Calculated properties

| crystal | case | functional | average effective coordination number of O | mean bond distance of O to its bonded neighbours [Å] |
|---|---|---|---|---|
| Y-doped antipolar orthorhombic Pbca Hf₀.₅Zr₀.₅O₂ with 6.25% Y on the cation sites and 1.56% charge-compensating O vacancies on the O sites | coherent with the (111) plane of the polar phase at 0% biaxial strain, in its own most stable orientation, one SQS supercell (Hf₁₅Zr₁₅Y₂O₆₃) | r2SCAN+rVV10 | 3.4 | 2.143 |
| polar orthorhombic (Pca21) Hf₀.₅Zr₀.₅O₂ with Sc on 6.25% of the cation sites and compensating vacancies on 1.56% of the O sites | (111) film, equibiaxial strain +1%, one SQS realization, cell contents Hf₁₅Zr₁₅Sc₂O₆₃ | r2SCAN+rVV10 | 3.4 | 2.140 |
| P42/nmc tetragonal HfO₂ containing 3.12% yttrium and 3.12% tantalum on the metal sites | no applied stress, one SQS realization with cell contents Hf₃₀YTaO₆₄ | r2SCAN+rVV10 | 3.3 | 2.133 |
| antipolar Pbca phase of Hf₀.₅Zr₀.₅O₂ with 6.25% Ce substitution on the cation sublattice | coherent with the (111) plane of the polar phase at -1% biaxial strain, in its own most stable orientation, one SQS supercell (Hf₁₅Zr₁₅Ce₂O₆₄) | r2SCAN+rVV10 | 3.4 | 2.141 |